First-principles data

derived from HSE06, and from the study of self-trapping (r2SCAN+rVV10, with the carrier's self-interaction removed) predicts that NH4CdCl3-type RbPbI3 has a calculated band gap less the depth of the self-trapped hole's level of 2.06 eV.

derived from HSE06, and from the study of self-trapping (r2SCAN, with the carrier's self-interaction removed) predicts that K2Zn3S4 [Ibam] has a calculated band gap less the depth of the self-trapped hole's level of 2.92 eV.

derived from HSE06, and from the study of self-trapping (r2SCAN, with the carrier's self-interaction removed) predicts that β-SrNH has a calculated band gap less the depth of the self-trapped hole's level of 2.26 eV.

derived from HSE06, and from the study of self-trapping (r2SCAN+rVV10, with the carrier's self-interaction removed) gives tetragonal BiOBr a calculated band gap less the depth of the self-trapped hole's level of 1.83 eV.